Relaxed structures from a DFT study of interstitial C near the interface of SiO2 on 4H-SiC(1-100)

They can include metastable forms and reference structures, such as a clean host or a free molecule. Learned potentials proposed many of the starting structures, and made any amorphous part.

A periodic cell (C81H4O69Si112, charge +2), relaxed in r2SCAN:
266
Lattice="12.3112 0 0 0 10.0772 0 -0.1149 0.7693 25.09" pbc="T T T"
C 4.595 7.212 0.143
Si 7.621 5.18 0.182
Si 4.524 5.3 0.164
C 7.754 7.085 0.183
C 1.483 7.201 0.233
H 3.022 10.05 0.158
Si 10.744 5.163 0.341
Si 1.474 5.31 0.296
C 10.735 7.055 0.369
C 6.067 4.598 1.044
Si 6.154 7.794 1.032
Si 6.085 2.713 1.12
Si 12.285 2.671 1.14
Si 3.019 2.803 1.113
C 9.147 4.56 1.122
Si 3.046 7.785 1.115
C 6.155 9.677 1.141
Si 9.174 2.716 1.207
C 12.295 4.556 1.163
C 3.027 4.697 1.172
Si 9.201 7.78 1.18
Si 12.272 7.781 1.172
C 3.03 9.653 1.182
C 9.179 9.674 1.16
C 12.221 9.659 1.177
Si 1.485 0.217 2.02
Si 4.581 0.226 2
C 1.516 2.109 2.018
C 4.542 2.124 1.993
Si 7.652 0.212 2.066
Si 10.708 0.208 2.073
C 7.621 2.108 2.053
C 10.731 2.102 2.057
C 6.133 7.141 2.838
Si 6.095 5.241 2.857
Si 9.166 5.235 2.899
Si 12.268 5.224 2.931
Si 3.03 5.275 2.93
C 9.188 7.131 2.934
C 12.269 7.125 2.934
C 3.038 7.162 2.907
Si 1.495 2.732 3.795
Si 4.555 2.735 3.778
Si 7.634 2.731 3.808
Si 10.723 2.728 3.813
C 1.495 4.62 3.829
C 4.569 4.625 3.793
C 7.627 4.618 3.789
C 10.711 4.615 3.804
Si 1.495 7.772 3.803
Si 4.587 7.778 3.76
Si 7.645 7.76 3.789
Si 10.727 7.756 3.815
C 7.65 9.648 3.83
C 10.714 9.645 3.837
C 1.48 9.66 3.806
C 4.578 9.665 3.788
Si 3.029 0.211 4.67
Si 6.106 0.213 4.682
Si 9.181 0.208 4.712
Si 12.256 0.211 4.693
C 3.026 2.106 4.684
C 6.094 2.106 4.678
C 9.181 2.104 4.705
C 12.261 2.107 4.695
Si 1.481 5.253 5.594
Si 4.566 5.254 5.56
Si 7.635 5.252 5.563
Si 10.711 5.251 5.574
C 1.485 7.147 5.595
C 7.641 7.144 5.576
C 10.716 7.141 5.596
C 4.574 7.15 5.558
Si 3.018 2.735 6.445
Si 6.1 2.733 6.436
Si 6.107 7.771 6.449
Si 9.181 2.733 6.469
Si 12.247 2.736 6.458
C 3.027 4.623 6.481
C 6.095 4.619 6.452
C 9.177 4.622 6.47
C 12.242 4.623 6.484
Si 3.033 7.769 6.454
Si 9.177 7.769 6.469
Si 12.249 7.768 6.473
C 3.02 9.658 6.461
C 6.107 9.658 6.465
C 9.181 9.657 6.497
C 12.246 9.657 6.477
C 1.468 2.108 7.341
C 4.562 2.106 7.313
C 7.635 2.108 7.345
Si 1.472 10.293 7.327
Si 4.566 10.29 7.317
C 10.722 2.116 7.386
Si 7.638 10.293 7.355
Si 10.718 10.296 7.368
Si 6.094 5.253 8.21
Si 9.174 5.256 8.24
C 6.112 7.145 8.232
Si 3.023 5.251 8.255
Si 12.226 5.254 8.256
C 3.029 7.147 8.256
C 9.173 7.15 8.259
C 12.235 7.147 8.271
Si 1.451 2.735 9.095
Si 4.567 2.74 9.052
Si 7.633 2.739 9.101
C 1.456 4.619 9.136
C 7.622 4.625 9.089
Si 1.474 7.766 9.116
Si 4.59 7.756 9.114
Si 7.637 7.775 9.137
C 4.568 9.644 9.1
C 1.457 9.658 9.119
Si 10.711 2.746 9.162
C 4.577 4.625 9.155
C 10.694 4.634 9.199
Si 10.693 7.771 9.16
C 7.638 9.662 9.15
C 10.712 9.663 9.168
C 3.018 2.086 9.898
Si 3.022 10.272 9.907
C 6.074 2.1 9.954
C 9.161 2.111 10.015
Si 6.087 10.298 9.982
Si 9.173 10.308 10.036
Si 12.243 10.309 10.021
C -0.045 2.126 10.099
Si 7.613 5.266 10.828
Si 1.441 5.261 10.893
C 4.628 7.142 10.919
C 1.472 7.151 10.91
C 7.636 7.168 10.936
Si 4.622 5.248 10.955
Si 10.675 5.286 10.996
C 10.669 7.18 10.979
Si 3.005 2.761 11.581
Si 6.048 2.717 11.692
C 3.002 4.635 11.741
Si 3.061 7.695 11.723
C 3.017 9.589 11.705
Si 9.167 2.723 11.78
C 6.17 4.583 11.85
C 9.083 4.596 11.768
Si 6.132 7.818 11.837
Si 12.234 7.759 11.793
C 6.069 9.703 11.797
C 9.171 9.726 11.836
Si 12.237 2.801 11.902
C 12.229 4.681 11.913
Si 9.136 7.845 11.86
C 12.237 9.634 11.889
Si 1.515 10.328 12.395
Si 4.497 10.351 12.538
C 1.572 2.101 12.641
C 4.471 2.138 12.586
C 7.565 2.148 12.633
C 10.694 2.127 12.707
Si 7.606 10.363 12.688
Si 10.697 10.34 12.784
O 8.664 4.976 13.142
O 3.222 6.995 13.23
O 12.197 7.12 13.304
Si 2.956 5.38 13.446
Si 7.121 4.484 13.512
O 6.338 7.536 13.479
O 8.949 7.593 13.494
Si 0.04 5.518 13.607
H 10.629 2.518 13.732
O 7.259 2.87 13.882
O 2.079 2.484 13.958
Si 3.719 2.812 14.13
O 1.531 5.276 14.178
O 7.554 9.742 14.201
O 3.947 4.426 14.339
Si 7.644 8.106 14.34
C 3.854 9.78 14.286
O 2.583 9.655 14.405
O 10.791 9.89 14.357
O 11.377 5.072 14.809
O 6.581 5.165 14.839
H 4.45 9.48 15.153
O 4.149 2.025 15.466
O 0.369 8.638 15.675
Si 11.222 9.431 15.848
O 2.873 7.564 15.921
O 7.691 7.812 15.924
Si 1.921 8.856 15.905
O 11.11 3.039 16.439
Si 11.419 4.63 16.372
Si 6.213 5.066 16.406
O 10.058 8.598 16.566
O 5.174 6.291 16.667
O 11.612 0.555 16.825
Si 4.277 2.758 16.933
O 5.603 3.647 16.891
Si 4.079 7.378 17.046
O 2.341 9.967 16.972
O 0.572 4.872 17.066
O 3.072 3.802 17.162
O 7.593 5.133 17.171
O 10.269 5.41 17.168
Si 8.583 8.313 17.231
O 4.686 8.912 17.219
Si 11.777 1.995 17.486
O 1.028 2.37 17.691
Si 1.611 3.88 17.848
O 4.297 1.479 17.934
O 7.857 9.606 17.937
Si 3.703 10.058 17.907
Si 8.899 5.472 18.026
O 8.718 7.086 18.309
O 3.256 7.036 18.38
O 11.114 2.122 18.936
O 8.945 4.329 19.18
O 1.821 4.313 19.378
O 3.308 9.543 19.371
Si 8.078 10.172 19.491
O 9.654 9.76 19.59
Si 3.388 7.943 19.731
O 7.939 1.752 19.775
O 4.893 7.67 20.2
Si 8.605 3.208 20.342
O 11.732 8.117 20.329
O 7.057 9.28 20.442
Si 11.334 2.118 20.551
O 2.118 7.563 20.6
Si 10.715 9.336 20.736
Si 1.227 4.315 20.888
O 0.249 3.038 21.033
O 11.591 10.671 21.038
O 9.951 2.735 21.109
O 0.388 5.699 21.071
Si 0.606 7.304 21.121
Si 6.182 8.043 21.108
O 7.007 6.66 21.267
O 7.833 4.145 21.454
O 2.47 4.148 21.936
O 9.69 8.946 21.912
Si 7.855 5.613 22.185
O 9.29 6.399 22.377
O 5.518 8.366 22.538
O 0.572 7.896 22.606
Si 9.389 7.885 23.064
O 2.926 8.956 23.09
Si 2.754 4.52 23.487
Si 1.396 8.805 23.643
Si 4.465 8.944 23.602
O 4.101 5.435 23.745
O 7.329 5.448 23.719
O 0.765 10.321 23.674
O 4.941 10.515 23.723
O 7.63 0.914 23.838
O 10.482 0.89 23.866
O 1.462 5.435 23.887
O 8 8.24 23.877
H 10.696 5.506 24.027
O 10.65 8.16 24.047
Si 6.154 1.138 24.533
Si 11.971 1.055 24.545
Si 9.056 1.225 24.577
O 2.857 3.273 24.56
O 5.944 2.748 24.731
O -0.104 2.675 24.751
O 9.065 2.847 24.796

A periodic cell (C81H4O69Si112), relaxed in r2SCAN:
266
Lattice="12.3112 0 0 0 10.0772 0 -0.1149 0.7693 25.09" pbc="T T T"
C 4.601 7.199 0.147
Si 7.619 5.172 0.178
Si 4.525 5.285 0.164
C 7.756 7.077 0.197
C 1.487 7.19 0.231
H 3.032 10.037 0.166
Si 10.746 5.151 0.341
Si 1.476 5.3 0.306
C 10.738 7.043 0.363
C 6.071 4.584 1.045
Si 6.159 7.78 1.046
Si 6.093 2.699 1.13
Si 3.024 2.79 1.115
C 9.149 4.549 1.12
Si 3.053 7.77 1.122
Si 9.181 2.705 1.217
Si 12.292 2.659 1.151
C 12.297 4.544 1.167
C 3.032 4.684 1.177
Si 9.21 7.766 1.19
Si 12.278 7.768 1.174
C 3.04 9.639 1.191
C 12.231 9.647 1.185
C 6.164 9.663 1.152
C 9.189 9.661 1.17
Si 1.495 0.203 2.034
Si 4.589 0.212 2.014
C 1.525 2.096 2.024
C 4.548 2.11 1.998
Si 7.661 0.198 2.081
Si 10.72 0.194 2.087
C 7.63 2.094 2.06
C 10.739 2.089 2.064
C 6.144 7.125 2.846
Si 6.106 5.225 2.867
Si 9.177 5.22 2.907
Si 12.279 5.21 2.941
Si 3.042 5.259 2.94
C 3.05 7.147 2.911
C 9.203 7.117 2.941
C 12.282 7.111 2.935
Si 1.509 2.715 3.809
Si 4.567 2.718 3.791
Si 7.647 2.714 3.821
Si 10.737 2.712 3.826
C 1.507 4.605 3.834
C 4.581 4.609 3.799
C 7.64 4.602 3.794
C 10.723 4.599 3.809
Si 7.66 7.744 3.804
Si 10.744 7.741 3.828
Si 1.509 7.756 3.816
Si 4.599 7.761 3.776
C 1.496 9.644 3.814
C 4.591 9.649 3.797
C 7.664 9.632 3.839
C 10.732 9.63 3.846
Si 3.043 0.193 4.692
Si 6.12 0.195 4.701
Si 9.199 0.19 4.726
Si 12.276 0.193 4.715
C 3.039 2.089 4.693
C 6.108 2.089 4.685
C 9.195 2.088 4.71
C 12.277 2.091 4.703
Si 1.5 5.235 5.609
Si 4.583 5.236 5.577
Si 7.653 5.234 5.578
Si 10.731 5.234 5.589
C 1.506 7.13 5.6
C 4.593 7.133 5.565
C 7.662 7.127 5.582
C 10.741 7.124 5.601
Si 3.036 2.714 6.465
Si 6.117 2.713 6.453
Si 9.202 2.714 6.485
Si 12.269 2.716 6.477
C 3.046 4.605 6.489
C 6.114 4.601 6.46
C 9.197 4.603 6.475
C 12.262 4.605 6.491
Si 3.053 7.751 6.476
Si 6.127 7.753 6.467
Si 9.202 7.752 6.482
Si 12.275 7.751 6.495
C 3.041 9.64 6.473
C 6.125 9.641 6.474
C 9.207 9.64 6.497
C 12.275 9.639 6.491
C 4.581 2.087 7.323
C 7.657 2.088 7.349
Si 4.582 10.268 7.349
C 1.489 2.089 7.352
C 10.742 2.097 7.391
Si 1.5 10.272 7.37
Si 7.665 10.272 7.365
Si 10.745 10.275 7.39
Si 6.115 5.232 8.23
C 6.137 7.125 8.239
Si 3.046 5.232 8.277
Si 9.201 5.236 8.257
Si 12.255 5.235 8.276
C 3.056 7.127 8.265
C 9.206 7.129 8.259
C 12.269 7.128 8.281
Si 1.478 2.708 9.122
Si 4.585 2.714 9.076
Si 7.656 2.715 9.118
C 1.481 4.599 9.146
C 7.649 4.602 9.094
Si 4.615 7.74 9.14
Si 7.671 7.755 9.143
C 4.589 9.625 9.119
C 7.674 9.641 9.141
Si 10.743 2.721 9.182
C 4.6 4.603 9.165
C 10.719 4.613 9.206
Si 1.508 7.753 9.151
Si 10.727 7.756 9.176
C 1.496 9.64 9.153
C 10.752 9.646 9.171
C 3.043 2.058 9.907
C 6.102 2.077 9.956
C 9.188 2.087 10.02
Si 3.054 10.239 10.008
Si 6.121 10.271 9.987
Si 9.212 10.281 10.042
C -0.024 2.107 10.104
Si -0.028 10.279 10.083
Si 7.641 5.241 10.843
Si 1.475 5.25 10.915
C 1.516 7.141 10.93
C 4.658 7.121 10.93
C 7.682 7.139 10.926
Si 4.637 5.228 10.982
Si 10.711 5.265 11.015
C 10.711 7.158 10.984
Si 3.02 2.717 11.602
Si 6.057 2.686 11.709
C 3.02 4.601 11.744
Si 9.2 2.692 11.794
C 9.112 4.568 11.776
Si 3.108 7.712 11.785
Si -0.033 7.772 11.808
Si 6.174 7.797 11.821
C 3.075 9.586 11.795
C 6.144 9.67 11.758
C 9.22 9.698 11.832
Si -0.026 2.763 11.922
C 6.2 4.558 11.856
C -0.055 4.658 11.924
Si 9.18 7.82 11.865
C -0.022 9.634 11.885
C 1.599 2.058 12.642
C 4.497 2.119 12.576
C 7.591 2.117 12.632
C 10.725 2.095 12.714
Si 1.568 10.23 12.69
Si 4.593 10.306 12.653
Si 7.65 10.328 12.667
Si 10.757 10.299 12.791
O 8.687 4.941 13.152
O 3.257 6.931 13.234
O 12.229 7.111 13.31
O 6.419 7.461 13.44
Si 7.141 4.451 13.526
Si 2.971 5.344 13.455
O 9.002 7.551 13.499
Si 0.066 5.512 13.614
H 10.659 2.486 13.739
O 2.105 2.537 13.941
O 7.293 2.834 13.886
Si 3.747 2.789 14.118
O 1.544 5.247 14.198
O 1.744 9.727 14.224
O 7.627 9.691 14.177
O 3.989 4.412 14.33
Si 7.679 8.057 14.329
C 4.874 9.614 14.344
O 10.806 9.839 14.365
O 11.36 5.09 14.794
O 6.636 5.118 14.874
H 5.525 10.265 14.935
O 4.157 2.071 15.486
Si 1.758 8.99 15.665
O 2.753 7.712 15.783
O 7.66 7.788 15.923
O 0.225 8.524 15.94
Si 11.177 9.412 15.889
O 11.002 3.092 16.446
Si 11.311 4.681 16.358
Si 6.087 5.155 16.393
O 5.063 6.408 16.475
O 9.951 8.665 16.6
O 11.502 0.613 16.806
Si 3.972 7.526 16.849
O 2.265 10.095 16.754
Si 4.163 2.832 16.924
O 5.462 3.767 16.948
O 2.932 3.866 17.09
O 0.423 4.935 17.128
O 10.095 5.448 17.076
Si 8.502 8.339 17.237
O 4.596 9.014 17.195
O 7.393 5.254 17.292
Si 11.681 2.036 17.469
O 0.919 2.429 17.711
Si 1.508 3.937 17.832
Si 3.542 10.142 17.765
O 4.133 1.57 17.947
O 7.765 9.631 17.946
Si 8.781 5.526 18.019
O 3.234 7.081 18.237
O 8.664 7.137 18.348
O 11.015 2.151 18.93
O 8.894 4.36 19.159
O 3.105 9.588 19.227
O 1.78 4.346 19.369
Si 8.01 10.199 19.485
Si 3.304 8.002 19.569
O 9.584 9.785 19.601
O 7.883 1.782 19.772
O 4.794 7.793 20.152
Si 8.552 3.242 20.319
O 11.679 8.147 20.343
Si 11.27 2.155 20.532
O 2.071 7.565 20.494
O 7.006 9.313 20.459
Si 10.662 9.369 20.73
Si 1.186 4.338 20.872
O 0.192 3.071 21.017
O 11.53 10.711 21.032
O 9.893 2.778 21.108
O 0.353 5.724 21.077
Si 0.588 7.33 21.079
Si 6.098 8.07 21.059
O 6.918 6.673 21.225
O 7.772 4.176 21.433
O 2.427 4.148 21.934
O 9.659 8.984 21.931
Si 7.788 5.649 22.151
O 9.227 6.432 22.339
O 5.492 8.345 22.529
O 0.596 7.903 22.578
Si 9.362 7.899 23.058
O 2.928 8.963 23.102
Si 2.736 4.513 23.48
Si 1.398 8.797 23.637
Si 4.466 8.933 23.605
O 4.087 5.424 23.744
O 7.3 5.475 23.703
O 0.765 10.313 23.678
O 4.954 10.501 23.731
O 7.638 0.906 23.85
O 10.489 0.878 23.88
O 1.452 5.428 23.896
O 7.987 8.25 23.895
H 10.689 5.502 24.021
O 10.638 8.135 24.036
Si 6.163 1.123 24.546
Si 11.978 1.046 24.556
Si 9.063 1.213 24.591
O 2.852 3.267 24.558
O 5.952 2.734 24.739
O -0.098 2.665 24.759
O 9.073 2.835 24.805

A periodic cell (C81H4O69Si112, charge +1, net moment 1 μB), relaxed in r2SCAN:
266
Lattice="12.3112 0 0 0 10.0772 0 -0.1149 0.7693 25.09" pbc="T T T"
C 4.63 7.188 0.148
Si 7.65 5.165 0.187
Si 4.553 5.273 0.159
C 7.786 7.07 0.2
C 1.514 7.182 0.228
H 3.062 10.029 0.168
Si 10.778 5.143 0.34
Si 1.505 5.292 0.302
C 10.768 7.036 0.361
C 6.1 4.574 1.049
Si 6.189 7.771 1.045
Si 6.124 2.69 1.129
Si 3.053 2.782 1.109
C 9.182 4.541 1.125
Si 3.082 7.761 1.118
Si 0.011 2.652 1.152
Si 9.214 2.697 1.219
C 0.017 4.537 1.17
C 3.061 4.675 1.175
Si -0.004 7.76 1.172
Si 9.242 7.759 1.188
C 3.071 9.629 1.192
C 12.262 9.639 1.186
C 6.196 9.654 1.154
C 9.222 9.654 1.173
Si 1.526 0.195 2.032
Si 4.622 0.203 2.011
C 1.556 2.087 2.025
C 4.578 2.101 1.997
Si 7.695 0.189 2.08
Si 10.752 0.187 2.089
C 7.662 2.086 2.063
C 10.771 2.081 2.07
C 6.179 7.116 2.849
Si 0 5.202 2.939
Si 3.074 5.25 2.936
Si 6.139 5.216 2.866
Si 9.212 5.213 2.907
C 0.003 7.102 2.936
C 3.082 7.138 2.912
C 9.239 7.109 2.941
Si 1.541 2.707 3.807
Si 4.6 2.709 3.787
Si 7.683 2.706 3.82
Si 10.771 2.704 3.828
C 1.54 4.596 3.836
C 4.614 4.599 3.8
C 7.676 4.594 3.797
C 10.757 4.592 3.814
Si 1.541 7.747 3.813
Si 7.697 7.736 3.801
Si 10.777 7.733 3.827
Si 4.633 7.752 3.771
C 1.528 9.635 3.818
C 4.625 9.64 3.799
C 7.703 9.624 3.843
C 10.766 9.621 3.852
Si -0.002 0.185 4.717
Si 3.076 0.184 4.687
Si 6.158 0.187 4.694
Si 9.237 0.183 4.732
C -0.001 2.082 4.71
C 3.072 2.079 4.694
C 6.143 2.08 4.685
C 9.231 2.081 4.718
Si 1.533 5.225 5.606
Si 4.619 5.226 5.572
Si 7.693 5.226 5.575
Si 10.766 5.226 5.588
C 1.539 7.12 5.603
C 4.63 7.123 5.566
C 7.705 7.118 5.584
C 10.776 7.117 5.606
Si 6.156 2.704 6.447
Si -0.008 2.708 6.479
Si 3.071 2.703 6.46
Si 9.242 2.708 6.487
C -0.015 4.596 6.496
C 3.08 4.593 6.489
C 6.152 4.59 6.458
C 9.236 4.598 6.484
Si -0.004 7.742 6.494
Si 3.087 7.74 6.466
Si 6.171 7.744 6.455
Si 9.242 7.745 6.489
C -0.002 9.63 6.503
C 3.076 9.629 6.476
C 6.169 9.631 6.472
C 9.25 9.634 6.515
C 4.618 2.072 7.318
Si 4.626 10.256 7.329
C 1.525 2.076 7.358
C 7.696 2.082 7.353
C 10.781 2.092 7.408
Si 1.535 10.262 7.368
Si 7.705 10.266 7.367
Si 10.788 10.27 7.412
Si 6.159 5.221 8.22
C 6.187 7.115 8.229
Si -0.026 5.226 8.275
Si 3.08 5.216 8.268
Si 9.242 5.234 8.262
C -0.014 7.12 8.287
C 3.09 7.114 8.262
C 9.248 7.128 8.278
Si 1.509 2.695 9.12
Si 4.626 2.7 9.06
Si 7.704 2.713 9.114
C 1.514 4.58 9.143
C 7.689 4.601 9.101
Si 1.536 7.736 9.137
Si 4.663 7.72 9.105
Si 7.71 7.751 9.149
C 4.641 9.61 9.104
Si 10.781 2.719 9.194
C 4.639 4.579 9.15
C 10.757 4.614 9.225
Si 10.766 7.757 9.202
C 1.53 9.625 9.168
C 7.716 9.637 9.155
C 10.806 9.646 9.213
C 3.084 2.04 9.909
C 6.144 2.074 9.951
C 9.226 2.086 10.038
Si 3.103 10.236 9.957
Si 6.165 10.271 9.977
C 0.017 2.108 10.132
Si 0.031 10.283 10.14
Si 9.253 10.28 10.061
Si 7.685 5.248 10.844
Si 1.484 5.21 10.907
C 1.521 7.094 10.91
C 4.734 7.056 10.875
C 7.711 7.146 10.945
Si 4.691 5.179 10.954
Si 10.745 5.276 11.034
C 10.748 7.173 11.03
Si 3.039 2.7 11.595
C 3.232 9.37 11.63
Si 6.135 2.719 11.68
C 3.052 4.571 11.727
Si 3.153 7.526 11.659
Si 9.241 2.696 11.81
C 9.149 4.573 11.791
Si 6.191 7.781 11.831
C 6.16 9.675 11.782
Si -0.011 2.779 11.941
C 6.248 4.566 11.855
Si 0.018 7.779 11.851
Si 9.194 7.823 11.904
C 9.244 9.7 11.856
C -0.027 4.662 11.95
C 0.065 9.649 11.978
Si 4.675 10.439 12.541
C 7.628 2.129 12.644
C 4.569 2.158 12.559
C 1.624 2.103 12.681
C 10.757 2.087 12.749
Si 7.689 10.342 12.699
Si 10.766 10.285 12.84
C 3.179 9.642 13.119
Si 1.444 10.372 13.085
O 8.718 4.951 13.163
O 3.323 6.867 13.166
Si 3.006 5.292 13.443
O -0.001 7.121 13.35
Si 7.172 4.469 13.542
O 6.35 7.508 13.464
O 8.94 7.569 13.533
Si 0.108 5.517 13.648
H 10.685 2.496 13.768
H 3.222 8.766 13.758
O 2.17 2.634 13.939
O 7.306 2.848 13.89
Si 3.815 2.793 14.13
O 1.595 5.248 14.217
O 7.575 9.728 14.204
O 4.069 4.411 14.309
Si 7.619 8.093 14.362
O 10.729 9.767 14.391
O 1.178 10.075 14.653
O 11.375 5.118 14.806
O 6.651 5.155 14.872
O 4.206 2.063 15.488
O 2.662 7.919 15.704
Si 1.532 9.093 15.915
Si 11.063 9.403 15.948
O 7.544 7.819 15.95
O 0.065 8.451 16.176
O 4.956 6.496 16.331
O 10.93 3.128 16.436
Si 11.243 4.716 16.375
Si 6.011 5.244 16.362
O 9.806 8.706 16.622
O 11.4 0.647 16.79
Si 3.9 7.637 16.765
Si 4.119 2.877 16.907
O 5.371 3.87 16.925
O 2.841 3.864 16.997
O 9.989 5.471 17.042
O 4.547 9.133 17.027
O 2.121 10.075 17.061
O 0.345 4.963 17.168
O 7.273 5.351 17.321
Si 8.383 8.359 17.281
Si 11.603 2.065 17.458
O 0.846 2.447 17.683
Si 1.452 3.944 17.813
Si 3.559 10.195 17.827
O 4.093 1.644 17.957
Si 8.692 5.548 18.023
O 7.665 9.649 17.993
O 3.207 7.204 18.166
O 8.594 7.155 18.378
O 10.957 2.178 18.922
O 8.813 4.358 19.135
O 1.803 4.332 19.34
O 3.358 9.618 19.322
Si 7.973 10.203 19.524
Si 3.372 8.007 19.576
O 9.55 9.779 19.601
O 7.856 1.782 19.806
O 4.844 7.647 20.124
Si 8.528 3.246 20.325
O 11.695 8.171 20.326
Si 11.252 2.18 20.519
O 2.091 7.616 20.45
O 6.981 9.306 20.495
Si 10.655 9.377 20.716
Si 1.203 4.344 20.849
O 11.511 0.654 21.007
O 0.188 3.091 20.981
O 0.395 5.746 21.033
O 9.885 2.812 21.103
Si 0.613 7.355 21.05
Si 6.111 8.025 21.063
O 6.972 6.664 21.241
O 7.769 4.17 21.454
O 2.434 4.146 21.921
O 9.676 8.972 21.929
Si 7.821 5.636 22.172
O 9.264 6.412 22.359
O 5.471 8.299 22.513
O 0.627 7.902 22.559
Si 9.39 7.889 23.059
O 2.949 8.964 23.108
Si 2.755 4.505 23.47
Si 1.418 8.79 23.632
Si 4.486 8.919 23.606
O 4.109 5.413 23.74
O 7.327 5.463 23.719
O 0.788 10.306 23.675
O 4.997 10.478 23.726
O 7.672 0.897 23.852
O 10.518 0.872 23.879
O 1.474 5.421 23.894
O 8.011 8.238 23.896
H 10.724 5.489 24.023
O 10.668 8.133 24.036
Si 6.196 1.111 24.544
Si 12.005 1.04 24.555
Si 9.095 1.207 24.591
O 2.874 3.26 24.553
O 5.982 2.721 24.741
O -0.07 2.659 24.762
O 9.106 2.829 24.809
